Formula & Space group & Theory & Result \\
\hline
zirconium telluride ZrTe2 & P-3m1 & vdW-DF3-opt2 & magnetic moment per atom 0.00 μB/atom \\
Ga7Fe8CuTe8O48 & P312 & HSE06 & calculated density 6.12 g/cc; ΔE vs. competing phases 82 meV per atom \\